Simulation summary

r2SCAN+rVV10 predicts that a single Ti adatom on monolayer WSe2 has a shortest interatomic distance to Se at the equilibrium adsorption site (lowest in energy) of 2.55 Å, a vertical adatom height in the most favourable adsorption site, referenced to the clean surface's outermost atom of 1.69 Å, a Bader charge in the most favourable adsorption site of 0.81 e and a magnitude of the Hirshfeld atomic spin population N↑ − N↓ of the adatom at the minimum-energy site of 2.61 μB.

r2SCAN+rVV10 gives a single Al adatom on monolayer 1T-HfSe2 (remark: may depend on the cell and k-mesh) an adatom–Se bond length (shortest) at the lowest-barrier diffusion transition state of 2.66 Å, a transition-state height above the clean surface's topmost atom, for the lowest-barrier hop of 1.86 Å, a Bader charge at the saddle point of the lowest-barrier hop of 0.87 e and a size of the adatom's Hirshfeld spin moment at the activated state of the easiest hop of 0.00 μB.

r2SCAN+rVV10 predicts that a single Os adatom on monolayer 1T-PtSe2 (remark: the adatom is metastable, as it's lower once it enters or rearranges the surface; functionals disagree on its spin) has a shortest interatomic distance to Se at the equilibrium adsorption site (lowest in energy) of 2.30 Å, a vertical adatom height in the most favourable adsorption site, referenced to the clean surface's outermost atom of 0.98 Å, a Bader charge in the most favourable adsorption site of 0.26 e and a magnitude of the Hirshfeld atomic spin population N↑ − N↓ of the adatom at the minimum-energy site of 1.22 μB.

r2SCAN+rVV10 predicts that a single Pb adatom on monolayer MoSe2 has an adatom–Se bond length (shortest) at the lowest-barrier diffusion transition state of 2.92 Å, a transition-state height above the clean surface's topmost atom, for the lowest-barrier hop of 2.43 Å, a Bader charge at the saddle point of the lowest-barrier hop of 0.45 e and a size of the adatom's Hirshfeld spin moment at the activated state of the easiest hop of 1.04 μB.